Simulation summary

r²SCAN gives La6Mg2CO (Fm-3m) a reflectance (450 nm) of 49 %, a reflectance (550 nm) of 57 %, a reflectance (633 nm) of 59 % and a reflectance (650 nm) of 59 %.
r²SCAN predicts that Zr$_{3}$Ta$_{3}$FeGa$_{2}$ (P$\bar{6}$2m) has a reflectance (450 nm) of 48 %, a reflectance (550 nm) of 51 %, a reflectance (633 nm) of 55 % and a reflectance (650 nm) of 57 %.